{"formula": "hydroxylated monoclinic ZrO2(-111), with 4.5 bridging OH per nm²", "case": "C atom (in C6H5S; bonded to H and 2 C; one of 5 alike) of reacted PhSH (split into C6H5S (on Zr) and H (on O)), coverage 0.75 per nm²", "xc": "PBEsol ΔSCF on r²SCAN+rVV10 geometries", "remark": "its lab check passed, but had no case like this; other products may be lower", "C 1s core-electron binding energy (CEBE) from the adsorbate-free substrate's vacuum level on a scale anchored to one measured line [eV]": 288.95}
{"formula": "bond cleavage in Ta(CH3O)(NH)* yielding Ta(CH3O)N* + H* on ε-TaN(10-11) terminated by N atoms", "xc": "RPBE//rev-vdW-DF2", "remark": "this method puts whole depositions too far uphill", "ΔE_r (each adsorbed species calculated separately) [eV]": -0.54}
{"formula": "Ir(CH2CHCH2)3 dissociation into Ir(CH2CHCH2)2 and CH2CHCH2 on the Si-terminated (011) surface of IrSi (lattice axes b < a < c)", "xc": "rev-vdW-DF2", "remark": "the barrier may be far too high, as the path may not begin at the reactant's lowest pose; DFT didn't follow the whole path", "stretched Ir-C bond length in the TS geometry (bond breaking) [Å]": 2.73, "ν_imag of the transition state (magnitude, slab frozen) [cm^-1]": 127, "net atomic Bader charges summed over the adsorbate in the transition state [e]": -1.13, "E_ZPE(TS) − E_ZPE(IS) [eV]": -0.02}
{"formula": "individual Pt atom on a free-standing 1H-TaS2 membrane with a single-atom Ta vacancy", "case": "as adsorbed, periodic sheet model with 47 atoms", "xc": "rev-vdW-DF2", "work function of the face carrying the atom [eV]": 6.02}
{"formula": "Ir", "sg": "Fm-3m, #225", "case": "Ti_Ir-N_i pair, 108-atom host supercell", "xc": "RPBE on rescaled r²SCAN geometries", "remark": "not checked against measurements", "maximum binding energy among the configurations examined (attraction positive) [eV]": 0.317}
{"formula": "3C-SiC", "sg": "F-43m, #216", "case": "carbon-site nickel (NiC), 1E20 defects/cm3 of charge +2, Ni shifted off its lattice site (interstitial-like, adjacent vacancy), phonon scattering by carriers not included", "xc": "r²SCAN + T-matrix and Boltzmann transport", "remark": "this method missed its lab check on dopants that give free carriers", "average defect scattering rate of 2 THz phonons from mass contrast alone [ns⁻¹]": 0.20, "average defect scattering rate of 3 THz phonons from mass contrast alone [ns⁻¹]": 1.2, "average defect scattering rate of 4 THz phonons from mass contrast alone [ns⁻¹]": 5.4, "average defect scattering rate of 6 THz phonons from mass contrast alone [ns⁻¹]": 75, "average defect scattering rate of 8 THz phonons from mass contrast alone [ns⁻¹]": 130, "average defect scattering rate of 12 THz phonons from mass contrast alone [ns⁻¹]": 49}
{"formula": "isolated neutral Rb–La atom pair", "case": "lowest state identified, negative values mean the lanthanum end is negative", "xc": "scalar-relativistic r²SCAN", "electric dipole moment at an internuclear distance of 1.4 Å [D]": 0.09, "electric dipole moment at an internuclear distance of 1.5 Å [D]": -0.38, "electric dipole moment at an internuclear distance of 1.6 Å [D]": 0.23, "electric dipole moment at an internuclear distance of 1.8 Å [D]": -0.20, "electric dipole moment at an internuclear distance of 2 Å [D]": -1.04, "electric dipole moment at an internuclear distance of 2.2 Å [D]": -2.31}
{"formula": "an isolated pair of neutral Sc and Bi atoms", "case": "lowest electronic state found", "xc": "scalar-relativistic r²SCAN", "HOMO level at 2.2 Å separation [eV]": -4.51, "HOMO level at 2.4 Å separation [eV]": -4.33}
{"formula": "α-quartz SiO2", "sg": "P3221, #154", "case": "phosphorus–oxygen defect pair (P_Si–O_i), charge 0, spin 1/2, about C2 symmetry, nucleus: O with 1 P at 1.57 Å, part of the defect and with the most spin", "xc": "r²SCAN on HSE06 geometries", "¹⁷O quadrupole coupling constant [MHz]": -9.59, "Voronoi spin population of the atom [electrons]": 0.759}
{"formula": "low-density non-crystalline InGaZnO4 (mass density 5.24 g/cm³)", "case": "Ga atom (bonded to 4 O at 1.82 to 1.88 Å), quenched structure 8, no defects", "xc": "LAK on r²SCAN geometries", "remark": "such values missed their lab check; a learned potential made the glass; the sign means little, as η is near 1", "⁷¹Ga C_Q [MHz]": -8.2}
{"formula": "wurtzite Al0.75Sc0.25N with B on 8.33% of the cation sites", "case": "(0001) film at -1% biaxial strain, one quasi-random Al32Sc12B4N48 cell, uniform polarization reversal through the layered hexagonal structure", "xc": "r²SCAN+rVV10", "half the switched polarization along c [μC cm⁻²]": 124.5, "mean distance moved by the anions relative to the cations [Å]": 1.135, "effective charge per anion over the polarisation reversal path [e]": -2.99}
{"formula": "aqueous deprotonation with ligand loss [Ru(C6H6O7)(H2O)4]⁺ → [Ru(C6H5O7)(H2O)3] + H2O + H⁺", "case": "ligand, in any protonation state: citrate", "xc": "ωB97M-V/SMD//B3LYP-D4 with 12 explicit outer waters", "remark": "this method missed its lab check; the method's mean absolute error on like measurements is 1.6 log units", "pK_a at 25 °C": -1.8, "standard free energy of reaction (ΔG°_r, 25 °C) [kJ mol⁻¹]": -10.2}
{"formula": "aqueous-phase reaction in which the HO2⁻ anion oxidizes the Si-H bond of a Si(SiH3)2(OH)-H cluster used to model silicon", "case": "3 additional explicit water molecules, 1 M etchant, stepwise oxidation", "xc": "LC-ωPBE-D3(BJ)/SMD//B3LYP-D4", "remark": "this method missed its lab check", "Gibbs free energy barrier at 25 °C (largest rise from the reactants or any preceding minimum) [kJ mol⁻¹]": 84.9, "log10(k_Eyring/s⁻¹) per bond at 25 °C with 1 mol/L etchant": -2.1}
{"formula": "Ru(0001), with a quarter layer of O in hcp hollows (2×2)", "case": "O atom (bonded to Ru) of intact adsorbed RuO4, coverage 0.99 per nm²", "xc": "RPBE ΔSCF on r²SCAN+rVV10 geometries", "remark": "not checked against measurements; partly dissociated, with a bond stretched by over 18%; at best metastable, as a reacted form is lower", "O 1s binding energy shift relative to O bonded to Ru in gas-phase RuO4 (work function of the adsorbate-free surface added) [eV]": -4.39}
{"formula": "protonolysis reaction SiH2I2(g) + N2H4(g) → SiHI2NHNH2(g) + H2(g)", "xc": "PBE0-D3(BJ)//ωB97X-D3(BJ)", "enthalpy of reaction at 298 K [kJ mol⁻¹]": -57.0}
{"formula": "SiO2 on Si(110)", "case": "Si atom (bonded to 4 O at 1.59 to 1.81 Å; 3.1 Å from the defect's centre; 5.0 Å into the amorphous SiO2 from the interface) at a Si dangling bond (backed by three O) (charge +1; 4.0 Å into the amorphous SiO2 from the interface) in a stack", "xc": "DFT-HSE06", "remark": "one small model of the interface; atoms move off their sites", "Si IAO charge (ground state) [e]": 1.83}